First-principles data

hexagonal Mg1 S1 (#186), (10-10) face, 6.9 Å film; HSE06@PBE; EA 2.72 eV
LiBiSb7InTe14 (Pm); DFT-LDA; volume per atom 30.2 Å³/atom
rhombohedral Bi1 Sb1 Sn1 Te4 (#166), two-dimensional (2D) nanosheet, 1 layer; r2SCAN+rVV10; mean nearest-neighbour distance 3.069 Å; distance between the outermost atomic planes 11.15 Å; unit-cell edge length a 4.354 Å
orthorhombic Mo2 N3 Zr1 (#36), (010) face, 22.5 Å film; r²SCAN; vacuum work function 3.91 eV
anatase-type ZrO2, (110) face, 8.5 Å film; revPBE; EA 2.79 eV; vs lab value: ZrO2 (phase not stated): electron affinity 2.5 eV
hexagonal Al1 O6 Sc1 Y2 (#187), (11-20) face, 3.5 Å film; r²SCAN; EA 2.01 eV
tetragonal Mn2 Ni9 Pt1 (#123); MACE-MPA-0 (machine-learned potential); volume per atom 11.7 Å³/atom
cubic Li3 Pb1 (#225), neutral antisite Li on the Pb sublattice, 32-atom cell, Pb-rich; GGA-PBEsol; ΔEf 1.56 eV